Computed values

DFT (r2SCAN) run on spinel In₂CdO₄ finished: calculated widest band gap in the vicinity of the Fermi level = 1.568 eV, calculated occupied-unoccupied gap = 1.568 eV
DFT (r2SCAN) run on VTi₃O₈ (P2/m) finished: maximum local spin moment = 0.873 μ_B
hybrid DFT (HSE06) run on Cu₂NiRh (010) (C2/m), slab thickness = 3.8 Å finished: calculated band-gap energy = 0.00 eV
DFT-PBEsol run on Au₂Ag₂AsF (Fdd2) finished: bulk elastic modulus = 82 GPa
WC run on ScRhPt2 (P4/mmm), neutral Pt vacancy, 32-atom cell, from the pure elements (remark: doubtful: it includes the strain energy of another functional's geometry) finished: E_form = 2.79 eV
mBEEF run on B1 ZrN, zirconium-site lithium, x_Li = 12.5% finished: electronic DOS in a window of about ±0.4 eV centered on the Fermi energy = 0.255 states/eV per atom
B3LYP run on 8H-SiC (P6₃mc), silicon-site iridium (site 3 of 4), x_Ir = 12.5% (remark: doubtful) finished: net spin magnetic moment per cell = 0.500 μ_B, maximum local spin moment = 0.187 μ_B
DFT-PBEsol run on Y4ZnC2Bi (P-6m2), (11-20) surface, 5.4 Å film finished: electronic DOS in a window of about ±0.2 eV centered on the Fermi energy = 0.829 states/eV per atom
vdW-DF2 run on AlMgSrSi₃ (P3m1) finished: electronic DOS in a window of about ±0.4 eV centered on the Fermi energy = 0.372 states/eV per atom, ΔH_mix relative to SrMgSi₄ (P6/mmm) and SrMgAl₄ (P6/mmm) = -45.72 meV/atom
vdW-DF run on V₂Pd₃S₈ (P3̄m1), isolated sheet, 2 ML finished: conduction band minimum below the vacuum level = 5.27 eV
SG4 run on PtCs₄O₄ (010) (C2/m), slab thickness = 6.6 Å (remark: doubtful: the gap is so narrow that the bands may be crossed or inverted) finished: calculated band-gap energy = 0.04 eV
optPBE-vdW run on ZnRbP (112̄0) (P6₃/mmc), slab thickness = 6.1 Å (remark: doubtful: it includes the strain energy of another functional's geometry) finished: surface energy per unit area = 0.53 J/m^2
LDA (VWN) run on L12 Rh₃Ti finished: electronic DOS in a window of about ±0.4 eV centered on the Fermi energy = 0.899 states/eV per atom
HISS run on Ga₆Co₄TiSc (Amm2) finished: atomic volume = 13.9 Å³ per atom
DFT (r2SCAN) run on W6Fe7 (R-3m), (10-11) surface, 4.0 Å film finished: net spin moment = 1.54 μB/atom
hybrid DFT (HSE06) run on AlMo₂WN₄ (P3m1), neutral vacant molybdenum site (site 1 of 2), calculated in a cell of 32 atoms finished: electronic DOS in a window of about ±0.4 eV centered on the Fermi energy = 0.276 states/eV per atom